First-principles data

According to r2SCAN+D3(BJ)-ATM, Ag2BaSiSe2Te2 in C2 has a formation energy of -0.77 eV/atom.

According to HISS+SOC, AgPdSc4 in Cmmm has a volume of 21.6 Å³/atom.